DFT results

r2SCAN+rVV10 gives Ru6Ta5MoNi4 (Fmm2) (remark: doubtful: it includes the strain energy of another functional's geometry) a heat of formation of -0.03 eV atom⁻¹.
r²SCAN predicts that Hf4AuC2P (P-6m2) has a heat of formation of -1.04 eV atom⁻¹.
MACE-MPA-0 (machine-learned potential) predicts that HfTi2N3 (C2/m) has a heat of formation of -1.78 eV atom⁻¹.
r2SCAN+SOC gives Rh4InSn6 (I-42m) a heat of formation of -0.39 eV atom⁻¹.
HSE predicts that BaAu2SnSe3S (P1) has a heat of formation of -0.82 eV atom⁻¹.
BLYP gives Y5Ag (P4/mmm) (remark: doubtful: it includes the strain energy of another functional's geometry) a heat of formation of -0.10 eV atom⁻¹.
r²SCAN gives a 2D form of titanium monotelluride (TiTe) (P4/nmm) (1-layer) (remark: doubtful: it includes the strain energy of another functional's geometry) a heat of formation of -0.75 eV atom⁻¹.
MACE-MPA-0 (machine-learned potential) predicts that LaScCo2GeSi (Imm2) (remark: doubtful: it relaxed to a cell whose proportions differ from the given one's by over 8%) has a heat of formation of -0.65 eV atom⁻¹.
HSE predicts that WIr8 (I4/mmm) (remark: doubtful: it includes the strain energy of another functional's geometry) has a heat of formation of -0.20 eV atom⁻¹.
MACE-MPA-0 (machine-learned potential) gives ordered Sb2Se0.5Te2.5 (Imm2) a heat of formation of -0.04 eV atom⁻¹.
r2SCAN-L gives Sc6GeSe2S3 (C2/m) (remark: doubtful: it includes the strain energy of another functional's geometry) a heat of formation of -1.76 eV atom⁻¹.
r²SCAN gives ordered Al0.75Ga0.25Sb0.5As0.5 (Cmm2) a heat of formation of -0.38 eV atom⁻¹.
N12 gives Sc3RhCo2Ge3 (Amm2) (remark: doubtful: it includes the strain energy of another functional's geometry) a heat of formation of -0.90 eV atom⁻¹.
SOGGA gives Ba3GeO (Pnma) (remark: doubtful: it includes the strain energy of another functional's geometry) a heat of formation of -1.37 eV atom⁻¹.
r2SCAN-L gives a sheet of ScHf3Te8 (C2/m) (1 layer) (remark: doubtful: it includes the strain energy of another functional's geometry) a heat of formation of -0.96 eV atom⁻¹.
MACE-MPA-0 (machine-learned potential) gives ordered YNiAl0.5Ga1.5 (Cm) a heat of formation of -0.66 eV atom⁻¹.
r2SCAN+rVV10 gives FeCo4 (I4/m) (remark: doubtful: it includes the strain energy of another functional's geometry) a heat of formation of -0.10 eV atom⁻¹.
r²SCAN predicts that LaNpAu4Ge4 (Cmmm) has a heat of formation of -0.26 eV atom⁻¹.
r2SCAN+SOC predicts that ordered Cs1.5Rb0.5TeCl4Br2 (P-4m2) has a heat of formation of -1.46 eV atom⁻¹.
MS2 predicts that Ti4Mn4VFe3Al4 (P-43m) (remark: doubtful: it includes the strain energy of another functional's geometry) has a heat of formation of -0.30 eV atom⁻¹.
LDA gives Ru2TaNbC3 (P-1) (remark: doubtful: it includes the strain energy of another functional's geometry) a heat of formation of -0.16 eV atom⁻¹.
BEEF-vdW gives Ag4Cu (C2/m) (remark: doubtful: it includes the strain energy of another functional's geometry) a heat of formation of 0.06 eV atom⁻¹.
optB88-vdW predicts that Ba2ZnNSb (P21/m) (remark: doubtful: it includes the strain energy of another functional's geometry) has a heat of formation of -0.86 eV atom⁻¹.
r²SCAN predicts that InGaSe3 (C2/m) (remark: doubtful: it includes the strain energy of another functional's geometry) has a heat of formation of -0.62 eV atom⁻¹.
GGA-PBEsol predicts that ordered Hf0.5Zr2.5C2N (C2/m) has a heat of formation of -1.33 eV atom⁻¹.
MACE-MPA-0 (machine-learned potential) predicts that BaCuSe2 (P4/nmm) has a heat of formation of -1.11 eV atom⁻¹.
r²SCAN gives ordered PdBiTe0.5Se0.5 (P2_1) a heat of formation of -0.37 eV atom⁻¹.
LDA predicts that ordered LaZnSi0.25Ge0.75 (Imm2) (remark: doubtful: it includes the strain energy of another functional's geometry) has a heat of formation of -0.69 eV atom⁻¹.
r²SCAN gives YAgS2 (P-42_1m) a heat of formation of -1.58 eV atom⁻¹.
r²SCAN gives CaRhGa3 (I4mm) a heat of formation of -0.59 eV atom⁻¹.
r2SCAN+rVV10 gives MgNi6Ga8 (R-3) a heat of formation of -0.40 eV atom⁻¹.
optB86b-vdW gives Hf2VPt (P4/mmm) (remark: doubtful: it includes the strain energy of another functional's geometry) a heat of formation of -0.54 eV atom⁻¹.